Simulation summary

| crystal | space group | system | method | result |
|---|---|---|---|---|
| monoclinic SrZrP2O8 | No. 12 | - | r2SCAN+D3(BJ) | lowest optical phonon at the zone centre (negative if imaginary) -44.58 cm⁻¹; mean electronic relative permittivity 2.920; long-wavelength refractive index (mean over directions) 1.709 |
| Fr2CsCuF6 | Fm-3m | on the lattice of Fr2CsAgF6 | r2SCAN | largest spin moment on one atom 1.218 μB |
| orthorhombic PbGe3Si | No. 44 | uniaxially strained by -3% along [010] | PET-MAD-S 1.6 (machine-learned potential) | lowest optical phonon at the zone centre (negative if imaginary) 31.65 cm⁻¹ |
| cubic LiMgZrAu | No. 216 | - | r2SCANh | calculated smallest direct gap 0.827 eV |